HSE06+D3(BJ) predicts that MoNbS4 (Pmmn, orthorhombic) has a calculated band gap of 0.0 eV.
r2SCAN+rVV10 gives BiSn2AgNi3 (Cm, monoclinic) a calculated band gap of 0.0 eV.